When the reaction [C4H9S]* + GaMe3 → Me* + [C4H9S]GaMe2 (GaMe3 = trimethylgallium) at a full inhibitor layer of butanethiol (bound by BuSH + OH* → C4H9S* + H2O; 3.3 per nm²), less one molecule per cell, on a-HfO$_2$ with an OH site density of 6.7 sites/nm² (in-plane cell area 1.19 nm², pressure of the gas 10 Pa) is calculated with transition-state theory on r2SCAN+rVV10 (remark: not checked against measurements; no saddle was found; one patch of a glass that a learned potential made; the products lie above the transition state; with estimated vibrations), the base-10 logarithm of the per-site net rate in s⁻¹ at 150 °C, assuming no competing reactions is -15.6, the base-10 logarithm of the per-site net rate in s⁻¹ at 250 °C, assuming no competing reactions is -11.5 and the base-10 logarithm of the per-site net rate in s⁻¹ at 350 °C, assuming no competing reactions is -8.7.
We ran transition-state theory on rev-vdW-DF2//r2SCAN+rVV10 on the reaction [C4H9S]* + MoO2Cl2 → Cl* + [C4H9S]MoO2Cl* at a full inhibitor layer of butanethiol (bound by BuSH → C4H9S* + ½ H2; 6.1 per nm²) on bare W(110) surface (in-plane cell area 1.48 nm², pressure of the gas 10 Pa) (remark: not checked against measurements; from a constrained structure, not a true saddle; the adsorbed precursor is ionized, so this holds only at about one per cell; the top may be a constrained point on the way into the layer; with estimated vibrations) and found that its base-10 logarithm of the per-site net rate in s⁻¹ at 250 °C, assuming no competing reactions is -20.6, its base-10 logarithm of the per-site net rate in s⁻¹ at 400 °C, assuming no competing reactions is -16.2 and its base-10 logarithm of the per-site net rate in s⁻¹ at 550 °C, assuming no competing reactions is -13.3.
When the reaction Ru(C5H5)(CO)2* + H2 → RuH(C5H5)(CO)2* + H* (with that H on an atom that held the fragment) on β-Si3N4(0001) with 6.0 OH and 6.0 NH per nm², carrying the product of O-H* + RuCpEt(CO)2 → O-Ru(C5H5)(CO)2* + C2H6 (in-plane cell area 1.50 nm², pressure of the gas 10 Pa) is calculated with transition-state theory on ωB97M-V//r2SCAN+rVV10 (remark: not checked against measurements; the slab has a lower form), the Arrhenius activation energy E$_a$ with the adsorbed state as initial state, T = 250 °C is 1.45 eV, the log10 k$_{fwd}$ (k$_{fwd}$ in s⁻¹, adsorbed reactant) at 250 °C is -2.6 and the log10 of the reactive sticking probability at 250 °C is -15.3.
When bis(acetylacetonato)dicarbonylruthenium adsorbed on a full inhibitor layer of butanethiol (bound by BuSH → C4H9S* + ½ H2; 5.7 per nm²) on bare Ru(0001) surface (lateral cell area: 1.57 nm²) is calculated with r2SCAN+rVV10, the shortest carbon–hydrogen distance, from the molecule to an inhibitor is 2.74 Å, the precursor Ru height relative to the top of the undisturbed layer (highest heavy atom) is 3.4 Å and the adsorbate net charge from Bader analysis is -0.01 e.
When bis(ethylcyclopentadienyl)ruthenium adsorbed on a full inhibitor layer of aniline (bound by aniline + OH* → C6H6N* + H2O; 3.8 per nm²) on native-oxide model for ruthenium consisting of a disordered RuO$_2$ layer on Ru(0001) with 3.8 OH per square nanometre (lateral cell area: 1.57 nm²) is calculated with rev-vdW-DF2//r2SCAN+rVV10 (remark: not checked against measurements; its electronic state is in doubt; one patch of a glass that a learned potential made), the non-dissociative adsorption energy (negative if bound) is -0.60 eV.
When MoO2Cl2 adsorbed on a full inhibitor layer of benzaldehyde (bound by benzaldehyde → benzaldehyde*; 2.2 per nm²), less one molecule per cell, on clean (100) surface of TiN (lateral cell area: 1.78 nm²) is calculated with transition-state theory on optB88-vdW//r2SCAN+rVV10 (remark: not checked against measurements; with estimated vibrations), the Arrhenius E$_a$ for molecular desorption at 400 °C is 4.23 eV, the 250 °C rate constant for desorption as the intact molecule, as log10(k/s⁻¹) is -21.7, the 400 °C rate constant for desorption as the intact molecule, as log10(k/s⁻¹) is -12.6 and the 550 °C rate constant for desorption as the intact molecule, as log10(k/s⁻¹) is -6.8.
We ran r2SCAN+rVV10 on tetrakis(dimethylamido)hafnium adsorbed on a full inhibitor layer of butanethiol (bound by BuSH → C4H9S* + ½ H2; 5.9 per nm²), less one molecule per cell, on bare Cu(100) surface (lateral cell area: 1.01 nm²) (remark: the reference layer relaxed to a lower form) and found that its nearest molecule-to-inhibitor H-H distance is 2.16 Å, its precursor Hf height relative to the top of the undisturbed layer (highest heavy atom) is 2.9 Å and its adsorbate net charge from Bader analysis is 0.01 e.
We ran HSE06-D3(BJ)//r2SCAN+rVV10 on the reaction Ru(acac)2(CO)2 → Ru(acac)2(CO)* + CO (Ru(acac)2(CO)2 = bis(acetylacetonato)dicarbonylruthenium) at a full inhibitor layer of acetic acid (bound by AcOH + OH* → C2H3O2* + H2O; 0.7 per nm²) on SiOCH model surface of methylated a-SiO$_2$ (2.8 Si-CH$_3$/nm², 1.4 OH/nm²) (lateral cell area: 1.45 nm²) (remark: not checked against measurements; crowded by its periodic images; one patch of a glass that a learned potential made; the slab may have a lower form) and found that its energy barrier with respect to the adsorbed state is 2.00 eV.